| Formula | System | Functional | Remark | Result |
|---|---|---|---|---|
| pristine (0001) facet of α-phase Al2O3 | surface O atom (bonded to 3 Al, and to Ti of the adsorbate; 0.1 Å below the adsorbate-free surface's top heavy atom; O-Al 1.79 to 1.99 Å, O-adsorbate Ti 2.19 Å) beside intact adsorbed TiBr4, coverage 0.73 per nm² | PBEsol ΔSCF on r²SCAN+rVV10 geometries | its lab check passed, but had no case like this; partly dissociated, with a bond stretched by over 18% | EB(O 1s) (adsorbate-free surface E_vac = 0, calibrated to one experimental line) 536.10 eV; oxygen 1s core-electron binding energy shift (ΔCEBE) from the same level in the substrate 0.64 eV |
| OH-terminated α-cristobalite SiO2(101) bearing 4.9 single Si–OH groups per square nanometer | surface O atom (bonded to Si, and to Sb of the adsorbate; 0.4 Å below the adsorbate-free surface's top heavy atom) beside the adsorbed product of the step O-Sb(NMe2)2* + H → O-Sb(NMe2)(NMeCH2)* + H2 (earlier: Sb(NMe2)3 binds at O-H and loses NMe2 as HNMe2), coverage 0.61 per nm² | HSE06 ΔSCF on r²SCAN+rVV10 geometries | its lab check passed, but had no case like this; the product may have lower forms; less sure, as electrons probably drifted into a level that the hole pulls down | EB(O 1s) (adsorbate-free surface E_vac = 0, calibrated to one experimental line) 536.73 eV; oxygen 1s core-electron binding energy shift (ΔCEBE) from the same level in the substrate -1.22 eV |
| hydroxylated monoclinic HfO2(-111) slab carrying 2.3 terminal OH groups, 2.3 bridging OH groups and 2.3 H2O molecules per square nanometer of surface | surface O atom (bonded to 2 H and Hf; donating an H bond to O; 0.2 Å below the adsorbate-free surface's top heavy atom) beside intact adsorbed RuO4, coverage 0.76 per nm² | PBEsol ΔSCF on r²SCAN+rVV10 geometries | its lab check passed, but had no case like this; a bond of the surface opens | EB(O 1s) (adsorbate-free surface E_vac = 0, calibrated to one experimental line) 538.23 eV; oxygen 1s core-electron binding energy shift (ΔCEBE) from the same level in the substrate 3.34 eV |
| pristine rutile TiO2(110) | surface O atom (bonded to H and 2 Ti; donating an H bond to N; level with the adsorbate-free surface's top heavy atom) beside the adsorbed product of the step NH3 → NH2* + H* (NH3 dissociates at a bond to H), coverage 0.87 per nm² | r²SCAN ΔSCF on r²SCAN+rVV10 geometries | the product may have lower forms | EB(O 1s) (adsorbate-free surface E_vac = 0, calibrated to one experimental line) 536.90 eV; oxygen 1s core-electron binding energy shift (ΔCEBE) from the same level in the substrate 0.84 eV; O 1s core-level shift excluding final-state screening, relative to the same line of the substrate -0.16 eV; O 1s final-state shift vs. the substrate line 1.00 eV |